Computed values

Task: estimate the r²SCAN molecular dynamics result for one impact of a neutral 25 eV Ar atom on chlorine-terminated silicon (111) surface with one Cl on each topmost atom (0° incidence (along the normal), aimed 0.1 Å from the top Si atom, passing an Cl 2.1 Å above the top at 0.10 Å and an Si at the top at 0.10 Å, slab temperature 0 K, depths from the uppermost host atom, positive into the slab) (remark: one trajectory, not a mean).
Answer: depth of the projectile (at 68.8 fs) -3.80 Å, depth of the projectile (at 97.2 fs) -4.33 Å and depth of the projectile (at 128.1 fs) -4.90 Å

Task: estimate the r²SCAN molecular dynamics result for one impact of a neutral 25 eV Kr atom on pristine Mo(110) (normally incident, aimed 0.87 Å from a top-layer Mo atom and 0.84 Å from one 2.1 Å deep, substrate temperature 0 K, depths relative to the highest substrate atom, negative above it) (remark: one trajectory, not a mean).
Answer: depth of the projectile (at 51.2 fs) -1.09 Å, depth of the projectile (at 77 fs) -1.07 Å, depth of the projectile (at 104.4 fs) -1.61 Å, depth of the projectile (at 130.3 fs) -2.25 Å, depth of the projectile (at 179.2 fs) -3.50 Å and depth of the projectile (at 203.5 fs) -4.12 Å

Task: estimate the r²SCAN molecular dynamics result for one impact of a neutral 25 eV O atom on Si3N4 (amorphous, rearranged, with NH2 and NH) (incidence: normal, impact parameters: 1.12 Å (N, 4.2 Å deep) and 0.41 Å (Si, 5.2 Å deep), slab temperature: 0 K, depth origin: topmost host atom, positive downward) (remark: one trajectory, not a mean; a learned potential made the glass).
Answer: depth of the projectile (at 0.5 fs) -0.89 Å, depth of the projectile (at 4.1 fs) -0.26 Å, depth of the projectile (at 7.8 fs) 0.37 Å, depth of the projectile (at 11.4 fs) 1.00 Å, depth of the projectile (at 15 fs) 1.63 Å and depth of the projectile (at 18.6 fs) 2.26 Å

Q: What does r²SCAN molecular dynamics give for one impact of a neutral 25 eV F atom on bare (-111)-oriented monoclinic HfO2 surface (along the surface normal, aiming point 0.1 Å from the uppermost Hf atom, trajectory missing O at the top by 1.69 Å and Hf 0.9 Å below the top by 0.10 Å, 0 K slab, depth d > 0 below the host's highest atom, d < 0 above it) (remark: the pseudopotentials make the closest collision's repulsion too high; one trajectory, not a mean)?
A: The depth of the projectile (at 0.6 fs) is -3.06 Å, the depth of the projectile (at 4.5 fs) is -2.43 Å, the depth of the projectile (at 8.4 fs) is -1.80 Å, the depth of the projectile (at 12.3 fs) is -1.17 Å, the depth of the projectile (at 16.2 fs) is -0.55 Å and the depth of the projectile (at 19.2 fs) is -0.31 Å.